Computed values

r2SCAN predicts that RbBi(SCN)$_4$ [P2$_1$2$_1$2] (remark: signs depend on the cell's orientation) has a second-harmonic coefficient (d14) of 5.39 pm/V.

r2SCAN gives CuAu-ordered GaAlN$_2$ [P$\bar{4}$m2] (remark: signs depend on the cell's orientation) a second-harmonic coefficient (d31) of -2.19 pm/V.

r2SCAN gives TlZnAsO$_4$ [P2$_1$] (remark: signs depend on the cell's orientation) a second-harmonic coefficient (d22) of 2.83 pm/V, a second-harmonic coefficient (d23) of -1.22 pm/V, a second-harmonic coefficient (d16) of -0.64 pm/V and a second-harmonic coefficient (d14) of 0.11 pm/V.

r2SCAN gives Na$_3$ReO$_5$ [P3$_1$21] (remark: signs depend on the cell's orientation) a second-harmonic coefficient (d11) of 0.48 pm/V.

r2SCAN gives Na4Al3Si3O12I [P-43n] (remark: signs depend on the cell's orientation) a second-harmonic coefficient (d14) of 0.38 pm/V.

r2SCAN gives Zn$_2$GeSiN$_4$ [I$\bar{4}$] (remark: signs depend on the cell's orientation) a second-harmonic coefficient (d14) of 4.46 pm/V and a second-harmonic coefficient (d31) of -1.04 pm/V.

r2SCAN gives BiGa$_2$Al(BO$_3$)$_4$ [C2] (remark: signs depend on the cell's orientation) a second-harmonic coefficient (d22) of 3.50 pm/V, a second-harmonic coefficient (d16) of -2.00 pm/V, a second-harmonic coefficient (d23) of -1.68 pm/V and a second-harmonic coefficient (d14) of 1.68 pm/V.

r2SCAN predicts that SrCaMo2O8 [I-4m2] (remark: signs depend on the cell's orientation) has a second-harmonic coefficient (d31) of -0.24 pm/V.